Q: What does HISS give for a Si dangling bond (backed by three C) with added NH2 near the interface of SiO2 on the polar faces of 4H-SiC (in the 4H-SiC, 0.8 Å away from interface 1 with SiO2, Si face (0001)) (remark: one site in one model; shallow levels aren't counted; a lower structure may be missing; the passivant also bonds to other atoms)?
A: The stable charge across the gap of 4H-SiC is 0.00 e.